DD-RSH-CAM, as a correction to r2SCAN+rVV10 predicts that the (0001) surface of CaCdIn(OH)S3 (R-3m) (against: water) has an ionisation energy by DD-RSH-CAM of 7.67 eV and an electron affinity by DD-RSH-CAM of 5.07 eV.
DD-RSH-CAM, as a correction to r2SCAN+rVV10 gives dipotassium sulfide(140) surface (Amm2) an ionisation energy by DD-RSH-CAM of 3.97 eV and an electron affinity by DD-RSH-CAM of -0.55 eV.
DD-RSH-CAM, as a correction to r2SCAN gives the (112) surface of Cs3Pb4CuF12 (Immm) an ionisation energy by DD-RSH-CAM of 6.33 eV and an electron affinity by DD-RSH-CAM of 0.55 eV.
DD-RSH-CAM, as a correction to r2SCAN+rVV10 predicts that Ag2Cs2TeS(001) surface (Pmma) has an ionisation energy by DD-RSH-CAM of 2.16 eV and an electron affinity by DD-RSH-CAM of -0.16 eV.
DD-RSH-CAM, as a correction to r2SCAN+rVV10 predicts that HfY2Ca2Si3O13(010) surface (P-1) has an ionisation energy by DD-RSH-CAM of 8.14 eV and an electron affinity by DD-RSH-CAM of -0.43 eV.
DD-RSH-CAM, as a correction to r2SCAN+rVV10 predicts that GeSi19C20(010) surface (Pm) has an ionisation energy by DD-RSH-CAM of 6.27 eV and an electron affinity by DD-RSH-CAM of 2.99 eV.